Calculated properties

Compound, System, Theory, Effective coordination number of S, Mean bond length of S [Å]
polar orthorhombic (Pca21) Hf0.5Zr0.5O2 with S on 6.25% of the anion sites, "stress-free, one quasi-random Hf16Zr16O60S4 cell", r2SCAN+rVV10, 3.9, 2.553